HSE06 hybrid DFT predicts that TaNb2MoCo12 in I4mm has a density of states within about 0.4 eV of the Fermi level of 0.487 states/eV per atom. DFT (PBEsol) predicts that Rh4Ni in I4/m has a density of states within about 0.4 eV of the Fermi level of 1.494 states/eV per atom. r2SCAN meta-GGA gives I substituting for Te in BaAg3Te3 in R-3 (1 in 12) a density of states within about 0.4 eV of the Fermi level of 0.489 states/eV per atom. DFT (PBEsol) predicts that ZrFeNi3Pd in R3m has a density of states within about 0.4 eV of the Fermi level of 1.023 states/eV per atom, a spin polarisation near the Fermi level of -56.18 % and a largest spin moment on one atom of 2.820 μB. r2SCAN meta-GGA predicts that GdAl3C3 in P63/mmc has a density of states within about 0.4 eV of the Fermi level of 0.043 states/eV per atom, a spin polarisation near the Fermi level of 68.28 % and a largest spin moment on one atom of 6.991 μB. DFT (PBEsol) gives Ba4MgZn3Ge4 in Imm2 a density of states within about 0.4 eV of the Fermi level of 0.384 states/eV per atom and an energy of mixing from BaZnGe and BaMgGe in the P63/mmc structure of 13.80 meV/atom. HSE06 hybrid DFT predicts that Cu4In3Sn in Pmm2 has a density of states within about 0.4 eV of the Fermi level of 0.271 states/eV per atom. r2SCAN+SOC predicts that a Cd_In center (site 1 of 2) in Mg12AuIn3 in P4/mmm (1 in 6) (remark: doubtful) has a density of states within about 0.4 eV of the Fermi level of 0.404 states/eV per atom.